Computed values

| crystal | symmetry | functional | mean distance from W to its 12 nearest neighbours [Å] |
|---|---|---|---|
| MoW₂Fe₃Ge₂ | Pmmm | DFT-PBE | 2.705 |
| Zr₃RuW₂Si₃ | Amm2 | DFT-PBE | 2.883 |